First-principles data

## diamond cubic elemental silicon in Fd-3m, No. 227, Na(i)–Au(Si), charge +1, spin 1/2, about Cs symmetry, nucleus: Na with 9 Si at 2.52 to 2.84 Å and 1 Au at 2.68 Å, part of the defect, 4.47 Å from the atom with the most spin
DD-PBE0 on HSE06 geometries results
remark: the ground state is unsure; the isotropic part lacks core polarization
isotropic hyperfine constant A_iso of ²³Na: 0.75 MHz
anisotropic ²³Na hyperfine constant b (A∥ = a + 2b): 0.45 MHz

## periclase (magnesium monoxide), Na(Mg)–Li(Mg), charge -1, spin 1/2, about Cs symmetry, nucleus: Na with 6 O at 2.20 to 2.26 Å, part of the defect, 2.26 Å from the atom with the most spin
DD-PBE0 on HSE06 geometries results
remark: HSE06, which gave the structure, may spread the hole too far; the isotropic part lacks core polarization
isotropic hyperfine constant A_iso of ²³Na: -5.80 MHz
anisotropic ²³Na hyperfine constant b (A∥ = a + 2b): 2.84 MHz